Simulation summary

C atom adsorbed on Ru(0001) at a N precoverage of 3.9 nm⁻², supercell area of 1.02 nm² | optB88-vdW//rev-vdW-DF2 (remark: the same calculation in rev-vdW-DF2 missed its lab check on clean surfaces; the layer rearranges into a higher form than its reference, and a lower one may exist; the search may have missed a lower arrangement of the layer) | E<sub>form</sub> using CH<sub>4</sub> gas and H<sub>2</sub> gas as references 2.04 eV | adsorption energy penalty vs. the clean surface (positive = weaker binding) 0.89 eV
H adatom on the Mo(110) surface with an initial NH areal density of 7.1 nm⁻², supercell area of 1.12 nm² | RPBE//rev-vdW-DF2 (remark: the same calculation in rev-vdW-DF2 missed its lab check on clean surfaces; the layer has a lower arrangement that the search missed; the search may have missed a lower arrangement of the layer) | ΔE<sub>form</sub>, H<sub>2</sub>(g) reference -0.41 eV | adsorption energy penalty vs. the clean surface (positive = weaker binding) 0.17 eV